{"compound": "wurtzite GaN", "space_group": "P63mc", "system": "Ni on Ga's site, charge 0, spin 3/2, about C3v symmetry, nucleus: Ga with 4 N at 1.94 to 1.95 Å, 3.18 Å from the atom with the most spin, mean of 6 alike", "method": "PBEsol on HSE06 geometries", "remark": "the isotropic part lacks core polarization", "isotropic hf interaction constant a of ⁶⁹Ga [MHz]": 0.22, "⁶⁹Ga anisotropic hyperfine parameter b (A∥ = a + 2b) [MHz]": 1.15}